- Pt7Cu (Fm-3m), Al substituting for Cu, 1 in 4: DFT (PBEsol) density of states within about 0.4 eV of the Fermi level 1.063 states/eV per atom